We ran PBEsol on AlMgYLa (P4mm, no. 99) and found that its density of states within about 0.2 eV of the Fermi level is 0.872 states/eV per atom and its mean Fermi velocity is 2.188 10⁵ m/s. We ran LDA on Cs2NaNbOF5 (I4mm) (+1% uniaxial strain along [110]) and found that its density of states within about 0.2 eV of the Fermi level is 0.542 states/eV per atom. We ran r2SCAN on C11b AlCr₂ (I4/mmm, no. 139) (at 2 GPa) and found that its density of states within about 0.2 eV of the Fermi level is 0.778 states/eV per atom and its mean Fermi velocity is 3.028 10⁵ m/s. We ran rev-vdW-DF2 on Sn3S2Te4 (P3m1) (+4.5% uniaxial strain along [11-20], other dimensions held) and found that its density of states within about 0.2 eV of the Fermi level is 0.371 states/eV per atom and its uniaxial stress, positive in tension is 2.379 GPa. When Co₃Ge (Fm3̄m, no. 225) is calculated with r2SCAN+rVV10, the density of states within about 0.2 eV of the Fermi level is 0.726 states/eV per atom, the mean Fermi velocity is 3.556 10⁵ m/s, the spin polarisation near the Fermi level is -52.21 % and the largest spin moment on one atom is 1.789 μB. We ran WC on iron disilicide (Fm3̄m, no. 225) (+1.5% biaxial strain in the (111) plane, other dimensions held) and found that its density of states within about 0.2 eV of the Fermi level is 0.886 states/eV per atom and its mean Fermi velocity is 3.991 10⁵ m/s. When NiPt₃ (P4/mmm, no. 123) is calculated with WC, the density of states within about 0.2 eV of the Fermi level is 1.523 states/eV per atom, the mean Fermi velocity is 3.271 10⁵ m/s, the spin polarisation near the Fermi level is -16.10 % and the largest spin moment on one atom is 0.699 μB. We ran HSE06 on GaSc₂Sb (Cmcm, no. 63) (-3.6% uniaxial strain along [001]) and found that its density of states within about 0.2 eV of the Fermi level is 0.374 states/eV per atom. We ran LAK on TaNb₂N₃ (I4/mmm, no. 139) and found that its density of states within about 0.2 eV of the Fermi level is 0.411 states/eV per atom. When Pd2CuSn4 (R-3m) (+3% biaxial strain in the (11-20) plane) is calculated with GAM, the density of states within about 0.2 eV of the Fermi level is 0.413 states/eV per atom, the energy relative to the unstrained cell is 5.649 meV/atom and the mean in-plane stress, positive in tension is 1.169 GPa. We ran r2SCAN on Co₃Ru₄Nb (Cmm2, no. 35) (at 1.5 GPa) and found that its density of states within about 0.2 eV of the Fermi level is 0.979 states/eV per atom, its spin polarisation near the Fermi level is -12.95 % and its largest spin moment on one atom is 1.437 μB. We ran PBEsol on Nb₃TaAs₂P₂ (C2, no. 5) (+3% biaxial strain in the (001) plane) and found that its density of states within about 0.2 eV of the Fermi level is 0.173 states/eV per atom, its energy relative to the unstrained cell is 36.28 meV/atom and its mean in-plane stress, positive in tension is 11.33 GPa. When NiRuY₂Ge₄ (Amm2, no. 38) is calculated with PBEsol, the density of states within about 0.2 eV of the Fermi level is 0.522 states/eV per atom, the shear modulus (Hill average) is 30.48 GPa, the Young's modulus (Hill average) is 83.85 GPa, the Poisson's ratio (Hill average) is 0.376, the longitudinal speed of sound in a polycrystal is 4.604 km/s and the transverse speed of sound in a polycrystal is 2.055 km/s. When Cr₄Mo₂V₃ (P3̄m1, no. 164) (+1.5% shear strain between [1-100] and [11-20]) is calculated with r2SCAN, the density of states within about 0.2 eV of the Fermi level is 0.535 states/eV per atom, the energy relative to the unstrained cell is 0.766 meV/atom and the shear stress is 1.322 GPa. We ran PBEsol on RhFe₃Hf₄ (Pmmm, no. 47) and found that its density of states within about 0.2 eV of the Fermi level is 0.653 states/eV per atom, its spin polarisation near the Fermi level is 46.12 %, its largest spin moment on one atom is 0.481 μB, its magnetocrystalline anisotropy (positive for an easy axis) is 0.006 meV/atom, its magnetocrystalline anisotropy per volume (positive for an easy axis) is 0.062 MJ/m³ and its orbital moment of the most magnetic element is 0.010 μB. When In₂KTlO₂ (Cm, no. 8) (at 2 GPa) is calculated with HSE06, the density of states within about 0.2 eV of the Fermi level is 0.051 states/eV per atom.